Simulation summary

According to r2SCAN+rVV10, KPuCl6 in C2/m has a principal EFG component Vzz at the K site of -0.74 ×10²¹ V/m², a K quadrupolar asymmetry parameter ηQ of 0.30, a K quadrupolar coupling constant CQ (absolute value) of 1.09 MHz and a highest zero-field quadrupole resonance frequency of the K nuclei of 0.551 MHz.
At the DFT-r2SCAN level, Cl on O's site next to Hf on Al's site in α-Al2O3 in R-3c (remark: the host may rearrange around Cl_O–Hf_Al(-2); the host may rearrange around Cl_O(-1)) shows a pairing energy (Cl(O)^{-} + Hf(Al)^{-} ⇌ (Cl(O)-Hf(Al))^{2-}, positive means attraction) of 1.81 eV.
According to DFT-r2SCAN, tetragonal CuIrLaSi2 in I-4m2 has an Ir quadrupolar coupling constant CQ (absolute value) of 342 MHz and a highest zero-field quadrupole resonance frequency of the Ir nuclei of 171 MHz.
According to r2SCAN+rVV10, the 197Au Mössbauer resonance in cubic Au3Nd3Sb4 in I-43d has a ΔEQ(Au) of -0.07 mm/s, a principal EFG component Vzz at the Au site of -0.62 ×10²¹ V/m² and an Au quadrupolar asymmetry parameter ηQ of 0.00.
At the r2SCAN+rVV10 shifted to the HSE06 gap level, C24H12B2N4S4 in P-1 shows a 589 nm refractive index of 2.47.
At the r2SCAN + SOC level, hexagonal Al3Rh2FeTi3 in P-62m shows a MAE per unit volume of 0.017 MJ/m³ and a magnetocrystalline anisotropy energy of 0.014 meV per magnetic atom.
At the DFT-r2SCAN level, tetragonal Al2AuPd2 in P4/mbm shows a principal EFG component Vzz at the Au site of 9.81 ×10²¹ V/m² and an Au quadrupolar asymmetry parameter ηQ of 0.00.
According to r2SCAN+rVV10, the IrTe2/ML HfS2 junction has a change in vacuum level upon adsorption of the 2D material of 0.197 eV.
According to r2SCAN+rVV10 with HSE06 band edges, Mg on the Ba site in tetragonal BiMgBaF in P4/nmm (under the most favorable growth conditions for the defect) has a formation energy (charge 0, Fermi level at VBM) of 1.33 eV.
According to DFT-r2SCAN, VIrSi in P-6m2 has an Ir quadrupolar coupling constant CQ (absolute value) of 262 MHz and a highest zero-field quadrupole resonance frequency of the Ir nuclei of 131 MHz.
According to r2SCAN + SOC, rhombohedral Co12BaB6 in R-3m has a MAE per unit volume of 0.77 MJ/m³, a magnetocrystalline anisotropy energy of 0.078 meV per magnetic atom, a magnetocrystalline anisotropy field μ₀H_A of 3.2 T, a magnetic hardness parameter κ of 1.63 and a theoretical (BH)_max of 73 kJ/m³.
At the DFT-r2SCAN level, rhombohedral OsLiF6 in R-3 shows an Os quadrupolar coupling constant CQ (absolute value) of 19.5 MHz and a highest zero-field quadrupole resonance frequency of the Os nuclei of 9.78 MHz.
According to r2SCAN + SOC, TaCoRhPd in Pmmm has a Ta orbital moment for magnetization along the c axis of 0.002 Bohr magnetons.
At the r2SCAN+rVV10 level, orthorhombic AuRb3Br6 in Immm shows a principal EFG component Vzz at the Au site of 12.5 ×10²¹ V/m², an Au quadrupolar asymmetry parameter ηQ of 0.02, an Au quadrupolar coupling constant CQ (absolute value) of 165 MHz and a highest zero-field quadrupole resonance frequency of the Au nuclei of 82.3 MHz.
At the r2SCAN + SOC level, orthorhombic Pd6Fe2Ti in Fmmm shows a m_orb(Fe) for M ∥ b of 0.058 Bohr magnetons and a Fe orbital moment for magnetization along the c axis of 0.047 Bohr magnetons.
According to r2SCAN + SOC, holes in the valence band of 6H-CdI2 in P3m1 has a maximum power factor divided by relaxation time at 300 K of 11 ×10¹⁰ W/(m K² s), a maximum power factor divided by relaxation time at 600 K of 27 ×10¹⁰ W/(m K² s) and a maximum power factor divided by relaxation time at 900 K of 39 ×10¹⁰ W/(m K² s).
At the r2SCAN+rVV10 with HSE06 band edges level, Bi2O2Se(103) [I4/mmm] with a CdS(110) [F-43m] overlayer (remark: this method missed its lab check) shows a conduction band offset Ec(film) − Ec(substrate) of 0.58 eV.
At the DFT-r2SCAN level, the 197Au Mössbauer resonance in orthorhombic AuTh in Cmcm shows a ΔEQ(Au) of 2.65 mm/s, a principal EFG component Vzz at the Au site of 24.0 ×10²¹ V/m² and an Au quadrupolar asymmetry parameter ηQ of 0.50.
According to DFT-r2SCAN, tetragonal Rh2Ti3Zr in P4mm has a number of interstitial electrons per formula unit of 0.16.
At the r2SCAN with HSE06 band edges level, Rb on the Na site in monoclinic Al6NaRb2F21 in C2 (under the most favorable growth conditions for the defect) (remark: By its imaginary polar vibration the perfect crystal would distort at 0 K, and these numbers are for the undistorted form) shows a formation energy (charge +1, Fermi level at VBM) of -1.43 eV and a formation energy (charge 0, Fermi level at VBM) of 0.72 eV.
According to r2SCAN+rVV10 shifted to the HSE06 gap, tetragonal ordered Hg0.5Zn0.5Cl in I4/mcm has a 589 nm refractive index of 1.75.
According to DFT-r2SCAN, Ag3SbS4 in I-42m has a m* (hole polaron) of 0.88 m₀.
According to r2SCAN+U, a random alloy of Ni0.25Zn0.75TiO3 in R-3 has a mixing enthalpy of 0.6 meV atom⁻¹, an interaction parameter Ω of 0.017 eV per shared site and a net spin magnetic moment per atom of 0.00 μB per atom.
According to DFT-r2SCAN, monoclinic CdCu2GeSe3S in Cm has a one-dimensional rms displacement of Cu atoms at 0 K of 0.055 Å, a one-dimensional rms displacement of Cd atoms at 0 K of 0.046 Å, a one-dimensional rms displacement of Ge atoms at 0 K of 0.041 Å, a one-dimensional rms displacement of Se atoms at 0 K of 0.043 Å and a one-dimensional rms displacement of S atoms at 0 K of 0.051 Å.